Crystal; Space group; Case; Functional; Average outward breathing displacement of the defect's nearest neighbours [angstrom]; Largest displacement of a host atom [angstrom]
orthorhombic Mg2Cu; Fddd; neutral vacant magnesium site (site 1 of 2), supercell of 36 atoms; r²SCAN; -0.026; 0.230
orthorhombic W2RuCuAl4; Pmm2; neutral antisite copper on the aluminum sublattice (next to 8 Al and 4 W), supercell of 32 atoms; r²SCAN; -0.022; 0.076
Mg2Zn4S3Se3; Pm; neutral Se vacancy (site 2 of 3), 24-atom cell; HSE; -0.184; 0.820
Hf3Mo2Pd; Cmmm; neutral Mo-on-Pd antisite, 24-atom cell; r²SCAN; -0.021; 0.043